{"formula": "Sc4ZrN5", "sg": "I4/m", "case": "-0.5% biaxial strain in the (100) plane", "xc": "DFT-HSE06", "calculated energy band gap [eV]": 0.00}
{"formula": "cadmium tin sulfide (CdSn2S3)", "sg": "Cmcm, #63", "xc": "PET-OMat-S (machine-learned potential)", "remark": "doubtful: it includes the strain energy of another functional's geometry", "relative energy E_rel (reference: I4/mmm ordering) [meV atom⁻¹]": 5.339}